Calculated properties

Task: estimate the r2SCAN result for β-Zn3(PO4)2 (P21/c).
Answer: hole effective mass at 10 degrees from the crystallographic a direction 5.3 m0, hole effective mass m_h* at 10° from the (001) normal 6.0 m0 and m*_h,b 9.9 m0

Task: estimate the r2SCAN+rVV10 result for C10H4F2O2S (Pnma).
Answer: hole eff. mass (c direction) 6.2 m0 and a-axis hole effective mass 49 m0